DFT results

Calculations on SrAl2ZrO6 (R32) (at 16 GPa) with HSE06@PBE yield a computed band gap of 5.67 eV. Calculations on VTiCa₂O₆ (P4/mmm) (on the lattice of Sr2TiVO6) with SCAN yield a net moment of 0.10 μB per atom. With PET-OMAD-S (machine-learned potential), we obtain for HfRhSiP (P4/nmm) (remark: without LO-TO splitting) a top optical phonon of 337 cm⁻¹. Calculations on SnNbBa₂O₆ (Fm3̄m) (at 6 GPa) with MACE-MPA-0 (machine-learned potential) yield a volume of 14.1 Å³ per atom.